the bcc Mo(110)/TaN(111)/bcc Mo(110) junction with 7 atomic layers of N-terminated rock-salt TaN (bottom/middle/top, surface cell ratio 6:5:6, ε_max = 0.9%, in-plane rotation of close-packed rows between adjacent crystals 19° (lower interface), 19° (upper interface)) was studied in RPBE (remark: the same calculation in r2SCAN missed its lab check; an idealized interface), where its Dupré work of adhesion W_A between TaN and the Mo beneath it equals 1.82 J m⁻². Within DFT (PBEsol), the L12 Al3Sc(111) / 6 atomic planes of rock-salt TiN(001) / L12 Al3Sc(111) junction (bottom layer first, surface-cell ratio 3:10:3, strain ≤ 2.3%, close-packed directions parallel, both leads aligned) (remark: the same calculation in r2SCAN missed its lab check; an idealized interface) is found to have a W_adh (lower Al3Sc/TiN interface) of 1.38 J m⁻². Within DFT (PBEsol), the bcc Mo(110) / 15 atomic planes of O-terminated monoclinic MoO2(010) / bcc Mo(110) junction (bottom/middle/top, surface cell ratio 12:3:12, ε_max = 2.8%, in-plane rotation of close-packed rows between adjacent crystals 12° (lower interface), 12° (upper interface)) (remark: the same calculation in r2SCAN missed its lab check; an idealized interface; a layer is distorted or partly rebuilt) is found to have a Dupré work of adhesion W_A between MoO2 and the Mo beneath it of 2.74 J m⁻². Within DFT (PBEsol), the hcp Ru(0001) / 4 atomic planes of hcp Ti(0001) / CsCl-type RuAl(110) junction (bottom/middle/top, surface cell ratio 12:10:6, ε_max = 3.7%, in-plane rotation of close-packed rows between adjacent crystals 27° (lower interface), 21° (upper interface)) (remark: the same calculation in r2SCAN missed its lab check; an idealized interface) is found to have a work of adhesion (between the lower Ru and the Ti) of 5.37 J/m² and an adhesion energy W_ad between the Ti film and the top RuAl of 4.74 J m⁻².